Computed values

PBEsol on rescaled r²SCAN geometries run on rhodium silicide in Pnma, #62, free-standing 1.91 nm thick (001) film, 24 atomic layers thick, terminated on each side by Si 0.93 Å above the next Rh plane before relaxation, current in the [100] direction at 300 K (remark: not checked against measurements) finished: ballistic conductance per width G/W at -0.2 eV relative to the Fermi level = 3.82 G₀/nm, ballistic conductance per width G/W at -0.1 eV relative to the Fermi level = 2.46 G₀/nm, ballistic conductance per width G/W at +0.1 eV relative to the Fermi level = 3.73 G₀/nm, ballistic conductance per width G/W at +0.2 eV relative to the Fermi level = 4.76 G₀/nm
RPBE on rescaled r²SCAN geometries run on tantalum monocarbide in Fm-3m, #225, free-standing 2.97 nm thick (111) film, 23 atomic layers, Ta-terminated on both sides, T = 300 K, transport along [10-1] (remark: not checked against measurements) finished: ballistic conductance per width G/W at -0.2 eV relative to the Fermi level = 23.8 G₀/nm, ballistic conductance per width G/W at -0.1 eV relative to the Fermi level = 23.3 G₀/nm, ballistic conductance per width G/W at +0.1 eV relative to the Fermi level = 21.3 G₀/nm, ballistic conductance per width G/W at +0.2 eV relative to the Fermi level = 24.3 G₀/nm
DFT (r2SCAN) run on ScAl in Pm-3m, #221, free-standing 1.43 nm thick (110) film, 6-layer slab at 300 K, current in the [1-10] direction (remark: not checked against measurements) finished: ballistic conductance per unit width = 6.57 G₀/nm, Sharvin conductance per unit area = 0.356 ×10¹⁵ S/m², ratio of ballistic conductance per cross-sectional area to that of the bulk = 0.920, σ/σ_bulk (same constant τ) = 0.730
PBEsol + non-self-consistent spin-orbit coupling on rescaled r²SCAN geometries run on diplatinum silicide in I4/mmm, #139, free-standing 3.08 nm thick (001) film, 21 atomic layers, Si-terminated on both sides, T = 300 K, transport along [110] (remark: not checked against measurements) finished: ballistic conductance per unit width = 13.5 G₀/nm, Sharvin conductance per unit area = 0.341 ×10¹⁵ S/m², ratio of ballistic conductance per cross-sectional area to that of the bulk = 0.662, σ/σ_bulk (same constant τ) = 0.477
RPBE on rescaled r²SCAN geometries run on Cu in Fm-3m, free-standing 1.07 nm thick (100) film, 6 atomic layers, with 7.8 Cl atoms/nm² adsorbed in an ordered layer on the top face, 300 K, current along [001] (remark: not checked against measurements) finished: ballistic conductance per width G/W at -0.2 eV relative to the Fermi level = 10.5 G₀/nm, ballistic conductance per width G/W at -0.1 eV relative to the Fermi level = 9.21 G₀/nm, ballistic conductance per width G/W at +0.1 eV relative to the Fermi level = 10.9 G₀/nm, ballistic conductance per width G/W at +0.2 eV relative to the Fermi level = 12.2 G₀/nm
PBEsol on rescaled r²SCAN geometries run on TaN in Fm-3m, free-standing 1.32 nm thick (100) film, 6 atomic layers, 300 K, current along [011] (remark: not checked against measurements) finished: ballistic conductance per width G/W at -0.2 eV relative to the Fermi level = 22.0 G₀/nm, ballistic conductance per width G/W at -0.1 eV relative to the Fermi level = 21.6 G₀/nm, ballistic conductance per width G/W at +0.1 eV relative to the Fermi level = 20.6 G₀/nm, ballistic conductance per width G/W at +0.2 eV relative to the Fermi level = 20.4 G₀/nm
DFT (r2SCAN) run on OsAl in Pm-3m, #221, free-standing 1.12 nm thick (111) film, 13 atomic layers, Al-terminated on both sides, T = 300 K, transport along [10-1] (remark: not checked against measurements) finished: ballistic conductance per unit width = 11.4 G₀/nm, Sharvin conductance per unit area = 0.788 ×10¹⁵ S/m², ratio of ballistic conductance per cross-sectional area to that of the bulk = 0.580, σ/σ_bulk (same constant τ) = 0.300
PBEsol + non-self-consistent spin-orbit coupling on rescaled r²SCAN geometries run on platinum dialuminide in Fm-3m, #225, free-standing 0.21 nm thick (110) film, conduction along [1-10] at 300 K, thickness of 1 atomic plane (remark: not checked against measurements) finished: ballistic conductance per width G/W at -0.2 eV relative to the Fermi level = 2.47 G₀/nm, ballistic conductance per width G/W at -0.1 eV relative to the Fermi level = 2.79 G₀/nm, ballistic conductance per width G/W at +0.1 eV relative to the Fermi level = 3.32 G₀/nm, ballistic conductance per width G/W at +0.2 eV relative to the Fermi level = 3.41 G₀/nm
RPBE on rescaled r²SCAN geometries run on titanium mononitride in Fm-3m, #225, free-standing 1.06 nm thick (100) film, slab of 5 atomic layers, ordered N adlayer (5.6 atoms/nm²) on the top surface, 300 K, transport along [011] (remark: not checked against measurements) finished: ballistic conductance per unit width = 14.5 G₀/nm, Sharvin conductance per unit area = 1.05 ×10¹⁵ S/m², ratio of ballistic conductance per cross-sectional area to that of the bulk = 0.856, σ/σ_bulk (same constant τ) = 0.718, ballistic conductance normalized to the clean-film value in the same crystallographic direction = 0.835